First-principles data

CdHg5Te6 (cadmium mercury telluride) in P31m, trigonal by Stillinger-Weber (force field) → VRH shear modulus G 15.28 GPa, aggregate Young's modulus Y (VRH) 40.91 GPa, Γ-point frequency of the computational cell's topmost phonon branch 186.7 1/cm, enthalpy of mixing ΔH_mix from the P63mc end members CdTe and HgTe 0.008 meV/atom, ν_VRH 0.339, polycrystalline longitudinal elastic wave velocity vl 2.852 km s⁻¹
Mg2HgZnS4 (magnesium mercury zinc sulfide) in I-42m, tetragonal by PBEsol → VRH shear modulus G 20.51 GPa, aggregate Young's modulus Y (VRH) 55.53 GPa, elastic stiffness coefficient c11 80.40 GPa, elastic stiffness coefficient c12 57.01 GPa, elastic stiffness coefficient c13 54.73 GPa, elastic stiffness coefficient c33 76.03 GPa
RbGeVCl6 in P312, trigonal by MACE-MPA-0+D3(BJ) (machine-learned potential) → VRH shear modulus G 6.12 GPa, aggregate Young's modulus Y (VRH) 16.19 GPa, elastic stiffness coefficient c11 32.75 GPa, elastic stiffness coefficient c12 18.53 GPa, elastic stiffness coefficient c13 10.88 GPa, elastic stiffness coefficient c33 12.92 GPa
CsCuF3 in I4/mcm by HSE06 → VRH shear modulus G 16.84 GPa, aggregate Young's modulus Y (VRH) 42.20 GPa, elastic stiffness coefficient c11 39.96 GPa, elastic stiffness coefficient c12 9.09 GPa, elastic stiffness coefficient c13 19.01 GPa, elastic stiffness coefficient c33 120.8 GPa